First-principles data

A Zn atom (bonded to 4 O at 1.99 to 2.11 Å) in amorphous InGaZnO4 (cooled at 270 K/ps) (defect-free, quenched sample 8) was studied in HSE06 on r2SCAN geometries (remark: such values missed their lab check; a learned potential made the glass), where its C_Q (e²qQ/h) of ⁶⁷Zn equals 33.7 MHz.